First-principles data

| crystal | space group | system | theory | computed VBM–CBM gap [eV] |
|---|---|---|---|---|
| (110) TiFeCuAl surface | F-43m, No. 216 | slab thickness = 4.1 Å | HSE06 | 0.00 |
| WMoSTe2Se | Pm, No. 6 | - | HSE06+D3 | 1.41 |
| GaAlB2P4 | Cm | (010) surface, 8.7 Å film | HSE06 | 1.40 |
| Ni3AsS | Pmc21 | (110) surface, 9.5 Å film | HSE06 | 0.00 |